Computed values

the aqueous equilibrium [WO2Cl(OH)2(H2O)]⁻ ⇌ [WO2Cl(OH)3]²⁻ + H⁺
functional: DLPNO-CCSD(T)/CBS//B3LYP-D4 plus ωB97M-V/SMD solvation with no outer waters and a literature proton hydration energy
remark: the same calculation in ωB97M-V/SMD missed its lab check; the method's mean absolute error on like measurements is 4.4 log units
pKa value at 25 °C: 12.5

diamond cubic Si, Ge-Si pair (Ge<sub>Si</sub>–Si<sub>i</sub>), charge -1, spin 1/2, about Cs symmetry, nucleus: Si with 4 Si at 2.35 to 2.36 Å, 4.33 Å from the atom with the most spin, mean of 2 alike
functional: HSE
remark: probably depends on the cell's size; sensitive to the k-mesh
net spin within the atom's Voronoi cell: 0.027 electrons
l = 0 projected spin population in the atom's PAW sphere: 0.010 electrons
p-orbital spin population in the atom's PAW sphere: 0.006 electrons
d-orbital spin population in the atom's PAW sphere: 0.001 electrons

the reaction SiIN(CH3)2* → N(CH3)2* + SiI* on Si-terminated C49-TiSi2(021) (axes a < c < b)
functional: rev-vdW-DF2
remark: not checked against measurements
reaction energy for separately adsorbed reactants and products: -0.43 eV

reaction Ru(EtCp)* + H* → Ru* + EtCpH* on Ru(0001), EtCpH: 1-ethylcyclopentadiene
functional: harmonic transition-state theory on rev-vdW-DF2
remark: this method missed its lab check on barriers; the saddle has no imaginary mode on a rigid slab; the saddle is only one stage's, and another may be higher; DFT didn't follow the whole path
log10 k<sub>fwd</sub> (s⁻¹ per site, unit coverages) at 200 °C: -5.5
log10 k<sub>fwd</sub> (s⁻¹ per site, unit coverages) at 300 °C: -2.6
log10 k<sub>fwd</sub> (s⁻¹ per site, unit coverages) at 400 °C: -0.5
log10(k<sub>rev</sub>/s⁻¹) at 300 °C, per site at unit coverages: 5.4

clean Mo(110) surface, reaction Mo(cht)(CO)3 → Mo(cht)(CO)2* + CO* (Mo(cht)(CO)3 = tricarbonyl(cycloheptatriene)molybdenum) at a full inhibitor layer of aniline (bound by aniline → C6H6N* + ½ H2; 2.6 per nm²), surface cell area 1.54 nm²
functional: r2SCAN+rVV10
remark: not checked against measurements
ΔE<sub>r</sub> for forming the adsorbed products from the non-interacting reactants: -0.38 eV

gaseous Co(C2H4)⁻, triplet, anion of: (ethylene)cobalt
functional: ωB97X-D3(BJ)
remark: a ground state's spin is unsure
net Hirshfeld charge on the Co atom: -0.59 e
Hirshfeld fragment charge q(C2H4): -0.41 e
integrated spin density on the Co atom (Hirshfeld partitioning): 2.33
Hirshfeld spin population on the ethylene ligand: -0.33

non-crystalline Si<sub>3</sub>N<sub>4</sub> with 4.3 surface NH<sub>2</sub> and 4.3 surface NH per square nanometer, reaction C6H4N3* + H* → benzotriazole at a full inhibitor layer of benzotriazole (bound by benzotriazole + NH2* → C6H4N3* + NH3; 3.4 per nm²), surface cell area 1.16 nm²
functional: rev-vdW-DF2//r2SCAN+rVV10
remark: r2SCAN+rVV10 missed its lab check on layers' densities and losses; its edge-sharing tetrahedra may be unusually reactive; one patch of a glass that a learned potential made; the products lie above the transition state; the saddle may be that of another motion; the slab has a lower form
kinetic barrier: 2.97 eV
max ΔE‡ from a minimum on the path: 3.11 eV

gas-phase DEA reaction YCl<sub>2</sub> + e⁻ → YCl⁻ + Cl
functional: r2SCAN-D4//ωB97X-D3(BJ)
remark: not checked against measurements
thermochemical threshold at 0 K: 4.36 eV

the reaction Ta(NH2)Cp(CO)* → TaCp(NH)(CO)* + H* on N-terminated ε-TaN(10-11)
functional: optB88-vdW//rev-vdW-DF2
remark: this method puts whole depositions too far uphill
reaction energy for separately adsorbed reactants and products: -0.73 eV

a parallel bilayer of MoSi2N4 in AbBcBbA BcCaCcB stacking, sites lettered from the bottom, anions in capitals, doped by two symmetric gates, carriers at 300 K, atoms held fixed
functional: rev-vdW-DF2 with spin-orbit coupling
remark: not checked against measurements
fraction of free carriers localised on layer 1 from the bottom at an electron concentration of 0.3×10¹³ cm⁻²: 0.05
fraction of free carriers localised on layer 2 from the bottom at an electron concentration of 0.3×10¹³ cm⁻²: 0.95
fraction of free carriers localised on layer 1 from the bottom at an electron concentration of 1×10¹³ cm⁻²: 0.25
fraction of free carriers localised on layer 2 from the bottom at an electron concentration of 1×10¹³ cm⁻²: 0.75
fraction of free carriers localised on layer 1 from the bottom at an electron concentration of 3×10¹³ cm⁻²: 0.40
fraction of free carriers localised on layer 2 from the bottom at an electron concentration of 3×10¹³ cm⁻²: 0.60

reaction H2* → 2 H* on Ir(111) precovered with 1.2 (MeCp) per nm², supercell area of 1.61 nm²
functional: rev-vdW-DF2
remark: a stray imaginary mode, so a lower structure may lie near; the saddle is mainly another motion than the bond's breaking
H···H distance in the TS, breaking bond: 0.77 angstrom
ν<sub>imag</sub> of the transition state (magnitude, slab frozen): 356 cm⁻¹
net charge on the adsorbate at the saddle point (Bader partitioning): 0.01 e
ZPE(TS) − ZPE(reactant state): -0.01 eV

quartz (SiO<sub>2</sub>) (space group P3<sub>2</sub>21, no. 154), F-Hf pair (F<sub>O</sub>–Hf<sub>Si</sub>), charge -1, atom: F with 1 Hf at 1.97 Å and 1 O at 2.54 Å, part of the defect
functional: HSE06 ΔSCF on r2SCAN geometries
remark: such values missed their lab check, which had only other elements
F 1s XPS chemical shift vs. F on the O site (q = +1): -7.49 eV

La-doped tetragonal (P42/nmc) Hf<sub>0.5</sub>Zr<sub>0.5</sub>O<sub>2</sub> with La on 6.25% of cation sites and compensating vacancies on 1.56% of O sites, film constrained in plane to the (111) net of the polar phase, biaxially strained by +3%, own lowest-energy orientation, alloy modeled by one Hf<sub>15</sub>Zr<sub>15</sub>La<sub>2</sub>O<sub>63</sub> SQS
functional: DFT-LDA
remark: the same calculation in r2SCAN+rVV10 missed its lab check; the tetragonal cell is distorted, and is tetragonal only on average
⟨ε^S⟩, static relative permittivity: 32.6
clamped static out-of-plane κ for a fourfold axis about 55° to the film normal: 31.7
smallest principal component of the clamped static dielectric tensor: 24.4
intermediate principal static κ at fixed strain: 33.4
largest principal static relative permittivity ε^S: 39.9

diamond (C), As–vacancy pair (As<sub>C</sub>–V<sub>C</sub>), charge +1, spin 1, about D3d symmetry, nucleus: C with 3 C at 1.51 to 1.54 Å and 1 As at 2.02 Å, with the most spin, mean of 6 alike
functional: r2SCAN on HSE06 geometries
net spin within the atom's Voronoi cell: 0.175 electrons

Si vacancy near the SiO<sub>2</sub>/Si(111) interface, 0.9 Å into the Si from interface 1, at a site bonded to 1 O + 3 Si, Fermi level at the VBM of Si, against Si
functional: HISS
remark: one site in one model; not checked against measurements
ΔH<sub>f</sub> (q = -1): 5.05 eV

orthorhombic Sc<sub>3</sub>Cu<sub>4</sub>Ge<sub>4</sub> (space group Immm, no. 71), crystal structure from r²SCAN, cell edges a, b, c in order of increasing length
functional: GGA-PBEsol
average carrier speed at the Fermi level: 5.57 ×10⁵ m/s

Ar/graphene (one Ar atom, pristine free-standing sheet), permeation TS
functional: r2SCAN+rVV10
remark: bonds of the sheet break open
magnetic moment from the integrated net spin density: 0.00 μ_B

interstitial H in amorphous In-Ga-Zn oxide (In:Ga:Zn = 2:2:1), 32 sampled sites that can trap electrons, Fermi level at the conduction band minimum
functional: r²SCAN
remark: a learned potential made the glass
sites stable in the +1 charge state, as a share of all sites: 100 %

anion dissociation (BOF⁻ → BO + F⁻, gas phase)
functional: ωB97M-V//ωB97X-D3(BJ)
remark: not checked against measurements; the ion is at best metastable
E<sub>diss</sub> at 0 K: 3.55 eV

2H-MoS<sub>2</sub> (space group P63/mmc) with Nb replacing 4.17% of the Mo atoms (7.7×10²⁰ cm⁻³), neutral dopants periodically arranged in the layered bulk, cell fixed to the undoped r2SCAN+rVV10 one, spin-orbit interaction omitted
functional: TASK on r2SCAN+rVV10 geometries
remark: not checked against measurements
distance of E<sub>F</sub> below the VB edge (undoped host, equal number of holes, jellium countercharge): 0.399 eV

MFM capacitor at 0 V (ferroelectric: Pca21 Hf<sub>0.5</sub>Zr<sub>0.5</sub>O<sub>2</sub> (001), both electrodes: Ir (001)), single-domain ordered-alloy film of 8 cation layers, abrupt interfaces, fcc-Ir coherently strained to the film, cubic fluorite as the polarization reference
functional: TASK on r2SCAN+rVV10 geometries
remark: the same calculation in r2SCAN+rVV10 missed its lab check; the electrode is strained by up to 7.4%; an electrode reconstructed; includes any change in the interface's bonding
switching-induced shift of the electron injection barrier (P away from minus toward the electrode): -0.55 eV

free pair of neutral chlorine and potassium atoms, lowest electronic state found, relative to the separated-atom limit
functional: scalar-relativistic LDA
remark: not checked against measurements
energy relative to the separated atoms at R = 1 Å: 83.80 eV
energy relative to the separated atoms at R = 1.1 Å: 54.19 eV
energy relative to the separated atoms at R = 1.2 Å: 36.43 eV
energy relative to the separated atoms at R = 1.3 Å: 25.90 eV
energy relative to the separated atoms at R = 1.4 Å: 18.15 eV
energy relative to the separated atoms at R = 1.5 Å: 11.92 eV

zinc-blende GaAs, Ir at an interstitial site (Ir<sub>i</sub>), total magnetization (μB): 1 for q = 0, 0 for q = -1
functional: HISS
remark: this method missed its lab check
(0/-1) acceptor level above the valence band: 1.31 eV
(0/-1) acceptor level below the conduction band: 0.41 eV

amorphous In-Zn oxide (In:Zn = 1:1), In atom (bonded to 5 O; 3.09 Å from the defect) at an O vacancy holding one H (charge +1; as H on metal; the missing O was bonded to 1 In and 3 Zn; nearest metals Zn at 1.9 Å, Zn at 2.0 Å, Zn at 2.1 Å, Zn at 2.7 Å and In at 3.0 Å)
functional: r²SCAN
remark: not checked against measurements; a learned potential made the glass; includes a lasting rearrangement of the glass; without the cell's charged background, about 0.2 eV higher per unit of positive charge; with the core hole its sign may differ
initial-state chemical shift of the In 1s binding energy from its mean in the defect-free film: -0.13 eV
initial-state In 1s core-level shift (CLS) from the same atom's binding energy in the pristine structure: -0.18 eV